Calculated properties

Within RPBE on r2SCAN+rVV10 geometries, an MFM capacitor at V = 0 (film: Pca21 Hf₀.₅Zr₀.₅O₂ (001), both electrodes: VN (111) with V termination) (8 cation planes thick, ordered alloy, rock-salt VN strained to fit the film, abrupt single-domain model, polarization counted from cubic fluorite, polarized from bottom to top, with one O moved from the film's outermost layer into the electrode at the bottom interface, one per 79 Å², neutral cell) (remark: the same calculation in r2SCAN+rVV10 missed its lab check; an electrode reconstructed; the defect may be spread over several sites) is found to have an energy to remove that O from the film and insert it into the electrode of 0.78 eV.
Within LDA on r2SCAN+rVV10 geometries, a shorted HfO₂ FeCAP (Pca21 phase, (001) orientation) with RhAl(110) on both sides (8 cation planes thick, CsCl-type RhAl strained to fit the film, abrupt single-domain model, polarization counted from cubic fluorite, polarized from bottom to top, with one O moved from the film's outermost layer into the electrode at the bottom interface, one per 79 Å², neutral cell) (remark: the same calculation in r2SCAN+rVV10 missed its lab check; an electrode reconstructed) is found to have an energy to remove that O from the film and insert it into the electrode of 1.74 eV.
an MFM capacitor at V = 0 (film: Pca21 Hf₀.₅Zr₀.₅O₂ (001), both electrodes: Ti (0001)) (8 cation planes thick, ordered alloy, hcp Ti strained to fit the film, abrupt single-domain model, polarization counted from cubic fluorite, polarized from bottom to top, with one O moved from the film's outermost layer into the electrode at the bottom interface, one per 79 Å², neutral cell) was studied in RPBE on r2SCAN+rVV10 geometries (remark: the same calculation in r2SCAN+rVV10 missed its lab check; the film became distorted at an interface), where its energy to remove that O from the film and insert it into the electrode equals 0.38 eV.
an MFM capacitor at V = 0 (film: Pca21 HfO₂ (001), both electrodes: IrO₂ (100) with O termination) (8 cation planes thick, rutile IrO2 strained to fit the film, abrupt single-domain model, polarization counted from cubic fluorite, polarized from bottom to top, with one O moved from the film's outermost layer into the electrode at the bottom interface, one per 79 Å², neutral cell) was studied in spin-polarized r2SCAN+rVV10 on geometries relaxed without spin (remark: the same calculation in r2SCAN+rVV10 missed its lab check; the electrode is strained by up to 5.1%; includes a slide or shear of the stack; the film became distorted at an interface), where its energy to remove that O from the film and insert it into the electrode equals 4.49 eV.
Within PBEsol on r2SCAN+rVV10 geometries, an MFM capacitor at V = 0 (film: Pca21 Hf₀.₅Zr₀.₅O₂ (001), both electrodes: Ta (110)) (8 cation planes thick, ordered alloy, bcc Ta strained to fit the film, abrupt single-domain model, polarization counted from cubic fluorite, polarized from bottom to top, with one O moved from the film's outermost layer into the electrode at the top interface, one per 79 Å², neutral cell) (remark: the same calculation in r2SCAN+rVV10 missed its lab check) is found to have an energy to remove that O from the film and insert it into the electrode of 0.91 eV.
Within RPBE on r2SCAN+rVV10 geometries, a shorted capacitor of polar (Pca21) Hf0.5Zr0.5O2 (001) between Pd(110) electrodes (8 cation planes thick, ordered alloy, fcc Pd strained to fit the film, abrupt single-domain model, polarization counted from cubic fluorite, polarized from bottom to top, with one O moved from the film's outermost layer into the electrode at the top interface, one per 79 Å², neutral cell) (remark: the same calculation in r2SCAN+rVV10 missed its lab check; an electrode reconstructed; the defect may be spread over several sites) is found to have an energy to remove that O from the film and insert it into the electrode of 3.24 eV.